Simulation summary

At the r2SCAN and HSE06 level, christelite (Cu2Zn3(SO4)2(OH)6·4H2O) shows an ε_∞ of 2.58, a real part of the refractive index of 1.61, a Δn of 0.045, a reflectivity below the band gap of 0.054, an electronic polarizability of 29.5 Å³ per formula unit and a highest polar LO phonon frequency of 3764 cm-1. According to hybrid DFT (HSE06), titanium tin oxide (TiSnO4) in I4_1md has an ε_∞ of 4.88, a real part of the refractive index of 2.21, a Δn of 0.145, a reflectivity below the band gap of 0.142 and an electronic polarizability of 9.10 Å³ per formula unit. At the r2SCAN+U and HSE06 level, Co2(SeO3)F2 in Pnma shows an ε_∞ of 3.17, an ionic dielectric constant ε_ion of 3.86, a real part of the refractive index of 1.78, a Δn of 0.128, a reflectivity below the band gap of 0.079 and an electronic polarizability of 9.77 Å³ per formula unit. At the DFT (r2SCAN) level, HfTa(AsO4)3 in R3c (remark: has imaginary modes) shows an ε_∞ of 3.05, a real part of the refractive index of 1.75, a Δn of 0.018, a reflectivity below the band gap of 0.074, an electronic polarizability of 27.1 Å³ per formula unit and a highest polar LO phonon frequency of 1058 cm-1. At the hybrid DFT (HSE06) level, La2GeI2 in P-3m1 shows an ε_∞ of 10.1, a real part of the refractive index of 3.18, a Δn of 1.232, a reflectivity below the band gap of 0.272 and an electronic polarizability of 33.8 Å³ per formula unit. According to r2SCAN+U and HSE06, silver chromium fluoride (AgCrF4) in P2_1/c has an ε_∞ of 2.70, a real part of the refractive index of 1.64, a Δn of 0.059, a reflectivity below the band gap of 0.059, an electronic polarizability of 6.66 Å³ per formula unit and a highest polar LO phonon frequency of 672 cm-1. According to r2SCAN+rVV10 and HSE06, magnesium chromium telluride (MgCr2Te4) in Fd-3m has an ε_∞ of 10.2, an ionic dielectric constant ε_ion of 1.60, a real part of the refractive index of 3.19, a Δn of 0.000, a reflectivity below the band gap of 0.273 and an electronic polarizability of 34.8 Å³ per formula unit. According to DFT (r2SCAN), BaSnGe3O9 in P-6c2 has an ε_∞ of 3.03, an ionic dielectric constant ε_ion of 5.80, a real part of the refractive index of 1.74, a Δn of 0.005, a reflectivity below the band gap of 0.073 and an electronic polarizability of 20.6 Å³ per formula unit. At the hybrid DFT (HSE06) level, FeSbSe in P2_1/c shows an ε_∞ of 20.3, a real part of the refractive index of 4.50, a Δn of 0.593, a reflectivity below the band gap of 0.405 and an electronic polarizability of 11.1 Å³ per formula unit. At the r2SCAN and r2SCAN+rVV10 level, ZnInGaTeSe3 in P1 shows an ε_∞ of 7.26, an ionic dielectric constant ε_ion of 3.17, a real part of the refractive index of 2.70, a Δn of 0.047, a reflectivity below the band gap of 0.210 and an electronic polarizability of 30.7 Å³ per formula unit. At the hybrid DFT (HSE06) level, Tb3SbO7 in Cmcm shows an ε_∞ of 3.80, a real part of the refractive index of 1.95, a Δn of 0.008, a reflectivity below the band gap of 0.104 and an electronic polarizability of 16.9 Å³ per formula unit. According to DFT (r2SCAN), Cu2ZrTeSe2 in C2/m has an ε_∞ of 12.0, an ionic dielectric constant ε_ion of 3.85, a real part of the refractive index of 3.46, a Δn of 1.039, a reflectivity below the band gap of 0.304 and an electronic polarizability of 26.4 Å³ per formula unit. At the hybrid DFT (HSE06) level, Cs2SiSe4 in C2/m shows an ε_∞ of 3.98, a real part of the refractive index of 2.00, a Δn of 0.219, a reflectivity below the band gap of 0.110 and an electronic polarizability of 29.1 Å³ per formula unit. At the DFT (r2SCAN) level, barium platinum oxide (Ba2Pt3O8) in C2/m shows an ε_∞ of 5.31, an ionic dielectric constant ε_ion of 4.66, a real part of the refractive index of 2.30, a Δn of 0.431, a reflectivity below the band gap of 0.156 and an electronic polarizability of 28.1 Å³ per formula unit. According to hybrid DFT (HSE06), Sr5As3F in I4/mcm has an ε_∞ of 7.24, a real part of the refractive index of 2.69, a Δn of 0.091, a reflectivity below the band gap of 0.210 and an electronic polarizability of 41.0 Å³ per formula unit. According to hybrid DFT (HSE06), bismuth magnesium iron oxide (BiMg2FeO6) in R3 has an ε_∞ of 4.77, a real part of the refractive index of 2.18, a Δn of 0.003, a reflectivity below the band gap of 0.138 and an electronic polarizability of 14.8 Å³ per formula unit.